DFT-r2SCAN predicts that a neutral interstitial O atom (O_i) in trigonal NaFeAlH6 (No. 149) (72 atoms per supercell, pure elements as reference) has an E_f of -1.51 eV.
DFT-r2SCAN predicts that the neutral C vacancy (VC) in tetragonal NbAlC (No. 129) (48 atoms per supercell, pure elements as reference) (remark: doubtful) has an E_f of 0.19 eV.
SOGGA gives a neutral Al antisite on the In site (AlIn) in tetragonal In2GaAlN4 (No. 111) (32 atoms per supercell, pure elements as reference) an E_f of -2.70 eV.
r²SCAN+D3(BJ)-ATM predicts that the neutral Ge vacancy (VGe) (7-fold site) in monoclinic Na5GaGe2 (No. 11) (32 atoms per supercell, pure elements as reference) (remark: doubtful: it includes the strain energy of another functional's geometry) has an E_f of 1.76 eV.
r²SCAN+rVV10 gives a neutral Zr antisite on the Hf site (ZrHf) (site 3 of 3) in trigonal Hf3ZrS6Se2 (No. 156) (36 atoms per supercell, pure elements as reference) (remark: doubtful: it includes the strain energy of another functional's geometry) an E_f of 0.00 eV.
DFT-PBEsol gives a neutral Ga antisite on the Pt site (GaPt) in tetragonal PtNi2Ga (No. 119) (32 atoms per supercell, pure elements as reference) an E_f of -0.09 eV.
DFT-r2SCAN predicts that a neutral Mo antisite on the As site (MoAs) (site 1 of 2) in hexagonal Rb2Mo3As3 (No. 187) (32 atoms per supercell, pure elements as reference) has an E_f of 4.21 eV.
MACE-MPA-0 (machine-learned potential) predicts that the neutral Cd vacancy (VCd) (next to 1 Se and 3 Te) in monoclinic Cd3Hg2Se2Te3 (No. 8) (30 atoms per supercell, pure elements as reference) has an E_f of 1.59 eV.
r²SCAN+SOC predicts that a neutral H interstitial in CsRbHgF6 (P3m1) (27-atom cell, from the pure elements) has an E_f of -3.38 eV.
DFT-HSE06 gives the neutral O vacancy (VO) (site 3 of 4) in orthorhombic NaNpCO5 (No. 31) (32 atoms per supercell, pure elements as reference) (remark: doubtful: it includes the strain energy of another functional's geometry) an E_f of 4.83 eV.
DFT (LDA) gives a neutral Pd antisite on the Ni site (PdNi) in cubic ScPdNi4 (No. 216) (24 atoms per supercell, pure elements as reference) (remark: doubtful: it includes the strain energy of another functional's geometry) an E_f of -0.13 eV.
vdW-DF3-opt2 gives a neutral Se-on-Te antisite (site 1 of 2) in Zn5Se3Te2 (R3m) (40-atom cell, from the pure elements) (remark: doubtful: it includes the strain energy of another functional's geometry) an E_f of -0.62 eV.
PET-OMat-S (machine-learned potential) gives the neutral Ge self-interstitial (Ge_i) in monoclinic GeSi2 (No. 6) (silicon-rich, 24 atoms/cell) an E_f of 3.46 eV.
SOGGA predicts that the neutral Te vacancy (VTe) (next to 3 Hf) in a sheet of Hf2TiTe6 (27 atoms per supercell, pure elements as reference) (remark: doubtful: it includes the strain energy of another functional's geometry) has an E_f of 2.45 eV.
DFT-HSE06 predicts that a neutral Mg antisite on the P site (MgP) (site 1 of 3) in monoclinic Mg5P8 (No. 12) (phosphorus-rich, 26 atoms/cell) (remark: doubtful: it includes the strain energy of another functional's geometry) has an E_f of 4.40 eV.
PET-OMAD-S (machine-learned potential) predicts that a neutral Pt antisite on the Al site (PtAl) (11-fold site) in trigonal Pt2Al3 (No. 164) (platinum-rich, 45 atoms/cell) has an E_f of -0.36 eV.
r²SCAN+rVV10 predicts that the neutral Zn vacancy (VZn) (next to 1 Se and 3 Te) in rhombohedral Cd5Zn2Se3Te4 (No. 160) (42 atoms per supercell, pure elements as reference) (remark: doubtful: it includes the strain energy of another functional's geometry) has an E_f of 2.99 eV.
DFT-PBEsol gives the neutral Ag vacancy (VAg) in tetragonal FePd9Ag2 (No. 123) (24 atoms per supercell, pure elements as reference) an E_f of 1.64 eV.
rev-vdW-DF2 gives a neutral S antisite on the Se site (SSe) (site 2 of 5) in monoclinic W3Mo2S5Se5 (No. 8) (30 atoms per supercell, pure elements as reference) an E_f of -0.64 eV.
r²SCAN+SOC predicts that a neutral Nb antisite on the Zr site (NbZr) (site 1 of 2) in rhombohedral Zr2Ti2NbN5 (No. 160) (40 atoms per supercell, pure elements as reference) has an E_f of 1.30 eV.
PET-MAD-S 1.6 (machine-learned potential) predicts that a neutral Sn antisite on the In site (SnIn) in monoclinic Y3RhPd2In2Sn (No. 8) (27 atoms per supercell, pure elements as reference) has an E_f of -0.39 eV.
DFT-HSE06 gives a neutral Ga vacancy in InGa2AlSb4 (P-4m2) (32-atom cell, from the pure elements) (remark: doubtful: it includes the strain energy of another functional's geometry) an E_f of 2.96 eV.
MACE-MPA-0 (machine-learned potential) predicts that the neutral Pd vacancy (VPd) in palladinite (palladium oxide) (oxygen-rich, 32 atoms/cell) has an E_f of 0.19 eV.
rVV10 gives the neutral Se vacancy (VSe) (site 2 of 2) in monoclinic ZrSe2Br2 (No. 12) (30 atoms per supercell, pure elements as reference) an E_f of 0.30 eV.
SevenNet-l3i5 (machine-learned potential) gives the neutral Cu vacancy (VCu) in orthorhombic Ti2CuAl (No. 47) (32 atoms per supercell, pure elements as reference) an E_f of 1.50 eV.
PET-MAD-S 1.6 (machine-learned potential) predicts that the neutral In vacancy (VIn) (13-fold site) in monoclinic Pd5In6 (No. 12) (palladium-rich, 33 atoms/cell) has an E_f of 0.34 eV.
r²SCAN+D3(BJ) gives a neutral H interstitial in HfSn3O8 (P2) (24-atom cell, from the pure elements) an E_f of 1.60 eV.
PET-OMAD-S (machine-learned potential) gives the neutral Ti vacancy (VTi) in orthorhombic TiWSi (No. 62) (24 atoms per supercell, pure elements as reference) an E_f of 4.05 eV.
SevenNet-0 (machine-learned potential) predicts that the neutral Cs vacancy (VCs) (16-fold site) in orthorhombic Cs2Li4AsSb (No. 25) (32 atoms per supercell, pure elements as reference) has an E_f of 0.91 eV.
DFT-PBEsol gives a neutral Bi antisite on the I site (BiI) in tetragonal YbBi2O4I (No. 123) (32 atoms per supercell, pure elements as reference) an E_f of 2.69 eV.
DFT-PBEsol gives a neutral In antisite on the Sr site (InSr) in hexagonal SrLaIn (No. 194) (36 atoms per supercell, pure elements as reference) an E_f of -0.23 eV.
PET-OMat-S (machine-learned potential) gives a neutral interstitial N atom (N_i) in rhombohedral Ca2Pt3Zn (No. 166) (24 atoms per supercell, pure elements as reference) an E_f of 1.79 eV.